According to PET-OMat-S (machine-learned potential), Sc2HfNiCu2Al3 [Amm2] has a lowest Γ-point phonon frequency excluding acoustic modes (imaginary reported as negative) of 109.1 cm^-1.
According to rigid-ion Morse (force field), Ba₃CaGe₂O₈ [P-3m1, #164] has a lowest Γ-point phonon frequency excluding acoustic modes (imaginary reported as negative) of 26.38 cm^-1.
At the SevenNet-l3i5 (machine-learned potential) level, the magnesium arsenide MgAs₂ [Cmce, #64] shows a lowest Γ-point phonon frequency excluding acoustic modes (imaginary reported as negative) of 45.83 cm^-1.
At the MACE-MPA-0 (machine-learned potential) level, intermetallic CrPd₆Au₂ [C2/m, #12] shows a lowest Γ-point phonon frequency excluding acoustic modes (imaginary reported as negative) of 61.28 cm^-1.